r2SCAN+rVV10 run on freestanding (-111)-oriented monoclinic HfO2 (P21/c) thin film with a thickness of 6 cation layers, bare, doped with 1 N for O and 1 F for O per 44 Å² cell, dopants in the outermost cation layer (remark: not checked against measurements) finished: mean change on doping in the bond vectors of cation layer 1, counted from the face near the dopants = 0.14 Å, mean change on doping in the bond vectors of cation layer 2, counted from the face near the dopants = 0.04 Å, mean change on doping in the bond vectors of cation layer 3, counted from the face near the dopants = 0.01 Å, mean change on doping in the bond vectors of cation layer 4, counted from the face near the dopants = 0.00 Å, mean change on doping in the bond vectors of cation layer 5, counted from the face near the dopants = 0.00 Å, mean change on doping in the bond vectors of cation layer 6, counted from the face near the dopants = 0.00 Å
r2SCAN+rVV10 run on free-standing (101) slab of tetragonal (P42/nmc) ZrO2 with 6 cation layers, indices referred to a 3.6 × 3.6 × 5.2 Å cell, clean surfaces, 2 Sm substituting for Zr and 1 O vacancy per 45 Å² surface cell, dopants in the second cation layer from the surface (remark: not checked against measurements) finished: mean change on doping in the bond vectors of cation layer 1, counted from the face near the dopants = 0.53 Å, mean change on doping in the bond vectors of cation layer 2, counted from the face near the dopants = 0.35 Å, mean change on doping in the bond vectors of cation layer 3, counted from the face near the dopants = 0.13 Å, mean change on doping in the bond vectors of cation layer 4, counted from the face near the dopants = 0.06 Å, mean change on doping in the bond vectors of cation layer 5, counted from the face near the dopants = 0.03 Å, mean change on doping in the bond vectors of cation layer 6, counted from the face near the dopants = 0.06 Å